crystal  symmetry  case  theory  remark  result
the first transition state in the aqueous cleavage of the Si-N bond of Si(OPO(OH)2)(OH)2-NHSiH3 (a cluster model of nitride in phosphoric acid) by H2PO4⁻  -  3 further explicit waters, etchant at 1 mol/L, associative path; at this point: Si-O forms  B3LYP-D4/C-PCM  -  distance between the central Si and the leaving N 1.843 Å; imaginary frequency magnitude 92 cm-1; bond-forming Si–O distance 2.527 Å; angle between the incoming and leaving groups at the reaction center 173 °
interstitial Au in amorphous ZrB2  -  optimized from starting points in the largest free-volume pockets, avg. over sites  r2SCAN  not checked against measurements; a learned potential made the glass  dissolution energy relative to bulk Au 0.91 eV
amorphous SiO2 with 4.1 OH groups per square nanometer  -  reaction O-H* + (O)2SiH(NMe2)* → (O)3SiH* + HNMe2 (later ligand exchange; following O-H* + SiH(NMe2)3 → O-SiH(NMe2)2* + HNMe2 and then O-H* + O-SiH(NMe2)2* → (O)2SiH(NMe2)* + HNMe2; the grafted Si is bonded to two O of the surface), 1.45 nm² supercell  HSE06-D3(BJ)//r2SCAN+rVV10  r2SCAN+rVV10 missed its lab check on barriers; may be largely strain; one patch of a glass that a learned potential made; the path ends above the lowest product, and the step's own rise may be far lower  overall reaction barrier, maximum energy rise from any state to a subsequent state, including product desorption 1.83 eV
HfZrO4  P-1  Rh dopant on a Zr site, ordered alloy  r2SCAN with HSE06 band edges  less sure for a partly filled d or f shell; a charge may not be stable; an unsure finite-size correction; the carriers may be the host's own; the host's gap may be too narrow  trap level Et − Ev (-3/-5) 5.17 eV; trap depth Ec − Et (-3/-5) 0.21 eV
thermal ALD of RuAl on Al-terminated RuAl(100) from Ru(chd)(CO)3, then Al(CH3CH(CH2)CH3)3  -  doses: 10 Pa for 2 s then 100 Pa for 10 s, with 5 s purges, chd: 1,3-cyclohexadiene  a mean-field microkinetic model on r2SCAN+rVV10//rev-vdW-DF2 (worse than guessing on published processes)  this model missed its lab check; growth from the precursor alone may be false; the model has no sink for the precursor's carbon, so any that stays limits growth; no growth of RuAl, with solid Al2O3 favoured; that may be false, as this functional puts deposition too far uphill; the co-reactant alone keeps depositing its own metal; not yet steady  net per-cycle Al growth at 200 °C 0.14 atoms/nm²
Ir(acac)3 adsorbed on Ir(211) precovered with 5.5 NH per nm²  -  1.82 nm² cell, acac: acetylacetonate  RPBE//rev-vdW-DF2  the same calculation in rev-vdW-DF2 missed its lab check on clean surfaces; the layer rearranges into a higher form than its reference, and a lower one may exist; the search may have missed a lower arrangement of the layer  energy of adsorption (negative = exothermic) 2.13 eV; E_ads − E_ads(clean surface), positive if weaker 2.47 eV
beta-Si3N4  -  defect pair of a Hf dopant on a Si site and an Al dopant on a Si site, charge 0, spin 1/2, about Cs symmetry, nucleus: N with 1 Si at 1.72 Å, 1 Al at 1.86 Å and 1 Hf at 2.02 Å, with the most spin  DD-PBE0 on HSE06 geometries  -  ¹⁴N isotropic hyperfine coupling constant 19.5 MHz; axial part b of the ¹⁴N hyperfine interaction (A∥ = a_iso + 2b) 33.5 MHz; ¹⁴N nuclear quadrupole coupling constant 5.06 MHz; Voronoi spin population of the atom 0.693 electrons
Zn4SeS3  P-43m  K dopant on a Zn site, ordered alloy  HSE06  a lower state may be missing; a charge may not be stable; the host's gap may be too narrow; not checked against measurements  trap level Et − Ev (+1/0) 0.40 eV; donor ionization energy (+1/0) 2.64 eV; acceptor ionization energy (0/-1) 0.48 eV; trap depth Ec − Et (0/-1) 2.56 eV
HfB2  P6/mmm  structure type AlB2, tensile axis ∥ [0001], other σij = 0  r2SCAN  -  transverse strain ε⊥ orthogonal to [2-1-10] and the load under an applied tensile strain of 30% -3.0 %; transverse strain ε⊥ orthogonal to [2-1-10] and the load under an applied tensile strain of 32.5% -3.1 %; transverse strain ε⊥ orthogonal to [2-1-10] and the load under an applied tensile strain of 35% -3.2 %; transverse strain ε⊥ orthogonal to [2-1-10] and the load under an applied tensile strain of 37.5% -3.3 %; transverse strain ε⊥ orthogonal to [2-1-10] and the load under an applied tensile strain of 40% -3.4 %
Al on Si's site with added H near the interface of nitrided SiO2 on the polar faces of 4H-SiC  -  Si-face 4H-SiC(0001)/nitrided SiO2 interface 1, 5.8 Å on the 4H-SiC side  HSE06  one site in one model  total spin magnetisation in charge state -1 1 μB; highest Hirshfeld atomic spin density, on H, q = -1 0.27 μB
CH3C(CH2)NCCH3(a) → CH3CNC(CH2)CH2(a) + H(a) on CoSi2(110)-Co/Si  -  -  optB88-vdW//rev-vdW-DF2  not checked against measurements; the surface itself rearranges  reaction energy at infinite separation of the adsorbed species 0.21 eV
Ge self-diffusion in bulk diamond-cubic Ge  -  q = 0  DD-PBE0  not checked against measurements  energy required to form a Ge vacancy 2.68 eV; Ge self-interstitial atom formation energy 3.21 eV
amorphous In-Ga-Zn oxide (In:Ga:Zn = 2:3:1)  -  mean spectrum of 8 random O atoms, defect-free, quenched sample 4, 1 eV broadening, energy scale calibrated to ZnO's measured peak  LAK with a full core hole on r2SCAN geometries  such values missed their lab check; a learned potential made the glass  O K-edge absorption onset at a cross section of 0.25 Mb 532.09 eV; O K-edge XAS centroid (528–548 eV) 538.55 eV; O K-edge XAS peak position (1st of 2 peaks) 533.6 eV; energy of the 2nd of 2 maxima in the oxygen K-edge X-ray absorption spectrum 536.4 eV
alpha-quartz GeO2  P3121  Al on Ge's site next to Si on Ge's site, charge 0, spin 1/2, about C1 symmetry, nucleus: Al with 4 O at 1.70 to 1.87 Å, part of the defect, 1.87 Å from the atom with the most spin  DD-PBE0 on HSE06 geometries  HSE06, which gave the structure, may spread the hole too far  ²⁷Al nuclear quadrupole coupling constant (NQCC) 16.4 MHz; Voronoi spin population of the atom -0.010 electrons
orthorhombic-phase (100) Hf0.5Zr0.5O2 on top of a-SiO2  -  Hf atom (bonded to 6 O at 1.93 to 2.52 Å; 2.4 Å from the defect's centre; 1.4 Å into the orthorhombic Hf0.5Zr0.5O2 from the interface) at an O vacancy (charge +2; 0.4 Å into the orthorhombic Hf0.5Zr0.5O2 from the interface) in a stack  HSE06 ΔSCF  atoms' shifts narrowly missed their lab check; one small model of the interface; the alloy is an ordered stand-in; the frozen core made Hf's shifts 21% too large in test molecules; not converged with the cell's size  XPS binding-energy shift of Hf 4f from the same atom's defect-free value 0.29 eV
α-TeO2  P41212  Pd dopant on a Te site  r2SCAN  this charge state isn't settled  Bader charge on Pd for defect charge state q = +4 1.35 e; Bader charge on Pd for defect charge state q = +3 1.25 e; Bader charge on Pd for defect charge state q = +1 1.20 e; Bader charge on Pd for defect charge state q = 0 1.43 e; Bader charge on Pd for defect charge state q = -1 1.16 e; Bader charge on Pd for defect charge state q = -2 0.92 e
initially clean Mo(100) surface with Cl at a coverage of 7.6 × 10¹⁴ cm⁻²  -  recoil ejection of MoCl from the surface, MoCl kicked as a unit along the outward surface normal, shared ligands included, bound by 9 Mo-Mo, 1 Mo-Cl and 1 Cl-Mo bonds, Mo 2.03 Å below the topmost atom, 0.79 nm² supercell, T = 0 K  r2SCAN  this method missed its lab check on differences between elements' cohesive energies  rigid separation energy of neutral MoCl from the surface (no atoms relaxed) 7.64 eV
In-Ga-Zn oxide (amorphous, 2:1:1 metal atomic ratio)  -  Ga atom (bonded to 4 O; 3.62 Å from the defect) at an O vacancy holding one H (charge -1; as H on metal; the missing O was bonded to 1 In, 1 Ga and 1 Zn; nearest metals Zn at 1.5 Å, Ga at 1.8 Å, In at 2.0 Å, Ga at 2.7 Å and Zn at 3.5 Å)  r2SCAN  not checked against measurements; a learned potential made the glass; the structure isn't a minimum in HSE06; it may ionize in a larger cell; metals trap two of the electrons, and in HSE06 such forms are almost never as stable as charge +1; without the cell's charged background, about 0.2 eV higher per unit of positive charge; with the core hole its sign may differ  ΔEB(Ga 1s, initial state) with respect to the pristine-film Ga average 0.15 eV; initial-state Ga 1s core-level binding energy shift relative to the same atom in the defect-free structure -0.07 eV
sphalerite (ZnS)  -  defect pair of a Na dopant on a Zn site and a Na dopant on a Zn site, ground-state structure at each charge state q  HSE06  the pair may not be bound; not checked against measurements  relaxation volume in charge state -2 with the Fermi level at the valence band maximum 24.8 Å³; Ω_rel for q = -2 with EF at the conduction-band minimum 4.5 Å³; min. slope of formation energy vs. (001) biaxial tensile strain across orientational variants of the defect, q = -2, EF = VBM -104 meV/%; largest (most positive) strain derivative of the formation energy among defect orientations, (001) biaxial tension, charge state -2, Fermi level at the valence band maximum -78 meV/%; minimum ∂E_form/∂ε over orientations, uniaxial tension along [110] with lateral relaxation, charge state -2, Fermi level at Ev -53 meV/%; upper limit over orientations of the formation energy vs. tensile strain slope, uniaxial stress along [110], charge -2, Fermi energy at the valence band edge -29 meV/%
diffusion of the pair of substitutional Mn and a vacancy on Si sites along the (131) twin boundary in C54 TiSi2  -  lattice parameters labelled so that a < b < c  r2SCAN  not checked against measurements  migration barrier Em, [10-1] direction 1.50 eV; in-plane migration barrier perpendicular to [10-1] 2.06 eV; minimum migration barrier over directions, relative to the bulk value 0.59 eV; migration barrier in the easiest direction minus the bulk's, plus the segregation energy -1.17 eV
an extra Cl atom in amorphous Ru37Ta37N26  -  mean over cells  r2SCAN  not checked against measurements; a most stable site has a host atom moved to another place, and a lower one may have been missed; an unconverged hop may be higher; a site's energy may be too low, if the glass itself settled; leaves out a cell with no converged saddle; a learned potential made the glass  ΔE_ZPE for the activation energy of diffusion 0.00 eV
4H-SiC  P63mc  La dopant on a Si site, 4H structure, k site of the Si sublattice, defect charge -1  r2SCAN + T-matrix  not checked against measurements; the defect's scattering is probably a little low; a charged defect's resonance can depend on the cell's size  lowest resonance frequency in phonon scattering from the phase shifts, including broad resonances 2.9 THz
In-Ga-Zn oxide (amorphous, 1:4:1 metal atomic ratio)  -  Ga atom (bonded to 4 O and 1 H; to 4 O without the defect; 1.76 Å from the defect) at interstitial H (charge -1; as H on metal; nearest metals Ga at 1.7 Å, Ga at 1.8 Å, Ga at 2.6 Å, Zn at 2.7 Å and In at 3.1 Å)  LAK on r2SCAN geometries  such values missed their lab check; a learned potential made the glass; usually not the lowest form at this charge; the sign means little, as η is near 1  ⁷¹Ga quadrupole coupling constant (C_Q) -11.6 MHz
N on O's site with added H near the interface of amorphous Al2O3 on amorphous InGa3Zn2O8  -  6.3 Å into the amorphous InGa3Zn2O8 from interface 1  r2SCAN  one site in one model; one charge is only metastable; the glass itself may hold the carrier; the passivant doesn't stay bonded at the defect; includes a wider rearrangement of the stack; an unsure charge correction; the same calculation in HSE06 missed its lab check  thermodynamic charge-state transition energy (+5/+4) measured from the valence band top of amorphous InGa3Zn2O8 1.73 eV
breaking of the Si–N bond in the SiCN model compound Si(CH3)(NH2)2-NHSiH3 by the HO2⁻ ion (its O–O bond remaining unbroken) under aqueous conditions  -  associative alternative to the lowest reaction path identified, at 1 M etchant with 3 more explicit waters  r2SCAN-D4/SMD//B3LYP-D4  this method missed its lab check; ωB97M-V's Si-N barriers are far below those from measured etch rates  Gibbs free energy of activation ΔG‡ at 25 °C for the greatest climb from the reactants or any previously reached minimum 49.0 kJ/mol
amorphous phase of MgSiO3  -  one H2O molecule, at one cell's bottleneck, in a ring of 2 Mg, 5 Si and 7 O atoms, centred 1.75 Å from the nearest atom of the undisturbed glass, closest contact H to O 1.85 Å, at the transition state  r2SCAN+rVV10  a learned potential made the glass; for the intact gas, which may also react with the glass; one of the path's saddles is unconfirmed, so the barrier may be too low; a lower path may be missing  highest harmonic frequency of the guest (host atoms fixed) 3790 cm-1; 2nd largest harmonic wavenumber of the guest species with the host immobilized 3480 cm-1; 3rd largest harmonic wavenumber of the guest species with the host immobilized 1510 cm-1; ω_harm of the guest (4th highest mode, fixed host) 920 cm-1; ω_harm of the guest (5th highest mode, fixed host) 610 cm-1; ω_harm of the guest (6th highest mode, fixed host) 480 cm-1
CH2CH(CH)O* dissociation into CH2CHO* and CH* on Pt(111)  -  -  rev-vdW-DF2  this method missed its lab check  intrinsic activation energy of the surface step, from the adsorbed reactant 0.52 eV
monoclinic HfO2  P21/c  defect pair of a Zr dopant on a Hf site and a F dopant on an O site, charge 0, spin 1/2, on the O site with 3 Hf at a mean 2.08 Å, about C1 symmetry, nucleus: Hf with 7 O at 2.05 to 2.25 Å, 3.36 Å from the atom with the most spin  r2SCAN on HSE06 geometries  hardly checked against measurements for such a metal; the isotropic part lacks core polarization  isotropic hyperfine coupling constant of ¹⁷⁷Hf 13.8 MHz; dipolar ¹⁷⁷Hf hyperfine coupling constant T (A∥ = a_iso + 2T) -0.48 MHz
hydroxyl-terminated β-Ga2O3(010), 5.8 terminal OH and 5.8 bridging OH per nm²  -  reaction O-GaMe2* + O → O-GaOMe* + Me (ligand's substitution by a radical; following O-H* + GaMe3 → O-GaMe2* + CH4; the grafted Ga is bonded to one O and one OH of the surface), 1.37 nm² supercell  rev-vdW-DF2//r2SCAN+rVV10  not checked against measurements; a lower path may exist; its electronic state is in doubt  ΔE‡_rev (adsorbed products) 1.71 eV
AlN  -  defect pair of a B dopant on an Al site and a B dopant on an Al site, charge +1, spin 1/2, about C1 symmetry, nucleus: Al with 4 N at 1.87 to 1.94 Å, 1.94 Å from the atom with the most spin  HSE06  the isotropic part lacks core polarization  aluminum-27 A-tensor principal value closest to zero -25.6 MHz; intermediate-magnitude principal component of A(²⁷Al) -27.8 MHz; principal ²⁷Al hyperfine coupling of largest magnitude -28.3 MHz
ZnTe  -  defect pair of a Te-site vacancy and a Te-site vacancy, ground-state structure at each charge state q  HSE06  not checked against measurements  lowest eigenvalue of the elastic dipole tensor in charge state +2, with the Fermi level at the VBM (positive for lattice expansion) 4.1 eV; intermediate principal value of the elastic dipole tensor (positive = expansive) for charge state +2, Fermi level at the VBM 7.6 eV; maximum eigenvalue of the elastic dipole tensor Pij for q = +2 and EF = E_VBM (positive = expansive) 9.0 eV
Co(0001) at a terrace loading of 1.2 F/nm²  -  etch step *Co + *F → CoF(g) (the Co is an adatom, and takes F from the terrace), 0.84 nm² supercell  r2SCAN+rVV10  the open-shell product is less sure  ZPVE correction to the reaction energy to the isolated products -0.04 eV